r2SCAN run on TiNi2Al in Fm-3m, cubic finished: lattice constant a = 5.846 Å, density = 6.390 g/cm³, mean distance to the nearest neighbour = 2.532 Å, mean distance from Ni to its 8 nearest neighbours = 2.532 Å [observed: a = 5.85 Å (L2_1 (Heusler)), density = 6.38 g/cm³ (DO3)]